DFT results

Task: estimate the PBEsol result for nickel silver tin antimonide (Ni3AgSn2Sb) (space group Cm, no. 8) (at 4 GPa).
Answer: cell volume per atom 16.4 Å³ per atom